r²SCAN+rVV10 predicts that MgIrB in Pnma has a shear modulus of elasticity of 85 GPa and a modulus of elasticity in tension of 221 GPa.

DFT-LDA gives YMgGe in P-62m a shear modulus of elasticity of 45 GPa and a modulus of elasticity in tension of 112 GPa.

r²SCAN predicts that CaPt3Ga2 in P6/mmm has a shear modulus of elasticity of 74 GPa and a modulus of elasticity in tension of 191 GPa.

r²SCAN predicts that Mn4Cu2Ga2N in P4/mmm has a shear modulus of elasticity of 58 GPa and a modulus of elasticity in tension of 146 GPa.

r²SCAN+rVV10 predicts that Rb2AgTaS4 in Fddd has a shear modulus of elasticity of 10 GPa and a modulus of elasticity in tension of 25 GPa.

r²SCAN gives Y2Ge5 in Pmmn a shear modulus of elasticity of 54 GPa and a modulus of elasticity in tension of 133 GPa.

r²SCAN predicts that SrCaCd4 in Imm2 has a shear modulus of elasticity of 17 GPa and a modulus of elasticity in tension of 43 GPa.

r²SCAN gives Zr4Co7Ga6 in Im-3m a shear modulus of elasticity of 75 GPa and a modulus of elasticity in tension of 191 GPa.

r²SCAN predicts that HgInAlO4 in Imma has a shear modulus of elasticity of 58 GPa and a modulus of elasticity in tension of 154 GPa.

r²SCAN predicts that VFe6Ge in R-3m has a shear modulus of elasticity of 75 GPa and a modulus of elasticity in tension of 194 GPa.

r²SCAN+rVV10 gives Zn2SeS in P-4m2 a shear modulus of elasticity of 32 GPa and a modulus of elasticity in tension of 85 GPa.

r²SCAN gives ThPdIn in P-62m a shear modulus of elasticity of 40 GPa and a modulus of elasticity in tension of 106 GPa.